Simulation summary

At the HSE06 level, interstitial H near the a-SiO2/a-InGaZnO4 interface (model 2) (distance to interface 2 = 5.0 Å, in a-SiO2, CN(O) = 1 at q = +1, CN(Si) = 1 at q = -1) (remark: one site in one model; a metastable level; this method missed its lab check) shows a (0/-1) charge transition level above the a-InGaZnO4 VBM of 1.82 eV, a thermodynamic transition level (0/-1), energy below the conduction band minimum of amorphous InGaZnO4 of 0.80 eV, a (0/-1) charge transition level above the a-SiO2 VBM of 2.82 eV and a thermodynamic transition level (0/-1), energy below the conduction band minimum of amorphous SiO2 of 4.65 eV. At the r²SCAN level, a V_O complex with 2 N replacing 2 neighboring O, near the a-Al2O3/a-InGaZnO4 interface (1.2 Å into the a-Al2O3 from interface 1) (remark: one site in one model; a metastable level in HSE06; the glass itself may hold the carrier; includes a wider rearrangement of the stack; an unsure charge correction; the same calculation in HSE06 missed its lab check) shows a (+2/+1) charge transition level above the a-InGaZnO4 VBM of 0.57 eV.